Calculated properties

formula	case	theory	remark	ε(0/-1) − E_VBM (orthorhombic Hf0.5Zr0.5O2) [eV]	ε(-1/-2) − E_VBM (orthorhombic Hf0.5Zr0.5O2) [eV]
O atom in an interstitial position near the boundary between orthorhombic Hf0.5Zr0.5O2(100) and amorphous SiO2	0.2 Å into the orthorhombic Hf0.5Zr0.5O2 from interface 1, bonded to 1 Hf + 2 Zr at charge +1, bonded to 1 Hf + 2 Zr at charge -2	r2SCAN meta-GGA	one site in one model; a metastable level in HSE06; the defect moves or rebonds away from this site; the same calculation in HSE06 missed its lab check	1.77	0.51